| Crystal | Space group | Case | Functional | Site spin magnetisation (Voronoi-cell integration) [electrons] |
|---|---|---|---|---|
| monoclinic hafnium(IV) oxide | P2₁/c, monoclinic | Rh replacing Hf, charge 0, spin 1/2, about C1 symmetry, nucleus: Rh with 6 O at 1.91 to 2.17 Å, part of the defect and with the most spin | PBEsol on HSE06 geometries | 0.630 |